Simulation summary

Co substituting for Ru in RuNi3Al4 (space group Cmmm) (1 in 4) was studied in HSE03, where its electronic DOS in a window of about ±0.4 eV centered on the Fermi energy equals 0.332 states/eV per atom.
Within HSE06, Zr on the Ti site (Zr_{Ti}) in In3PdIrTi3 (space group #174) (1/9 substitution) is found to have an electronic DOS in a window of about ±0.4 eV centered on the Fermi energy of 0.402 states/eV per atom.